r2SCAN+D4 gives BaLaNSe (space group Pca21) (remark: doubtful: it includes the strain energy of another functional's geometry) an energy of formation of -1.89 eV/atom. MACE-MPA-0 (machine-learned potential) gives Al1 Co1 Cr1 (space group I4mm) (remark: doubtful: it relaxed to a cell whose proportions differ from the given one's by over 8%) an energy of formation of -0.18 eV/atom.